First-principles data

compound, space group, method, remark, result
TlRb5C2O6F2, "Pm, #6", SevenNet-l3i5 (machine-learned potential), -, formation energy -1.87 eV per atom
PdPtScY, "F-43m, #216", vdW-DF2, -, lowest optical phonon at the zone centre (negative if imaginary) 59.21 cm⁻¹
Cu7Rh, "P4/mmm, #123", HSE, -, theoretical band gap 0.00 eV
BaMg2Sb2, P-3m1, r²SCAN, without LO-TO splitting, highest zone-center phonon 244 cm⁻¹